Calculated properties

the second transition state in the aqueous cleavage of the Si-O bond of Si(OSiH3)(CH3)2-OSiH3 (a cluster model of a low-k organosilicate) by HF, 3 further explicit waters, etchant at 1 mol/L, associative path; at this point: Si-O breaks and 2 H transfers / ωB97M-V/SMD//B3LYP-D4 / Si-O Wiberg bond order (bond to the leaving group): 0.39 / intrinsic atomic orbital charge on the central Si: 1.69 e / intrinsic atomic orbital charge on the leaving O: -1.00 e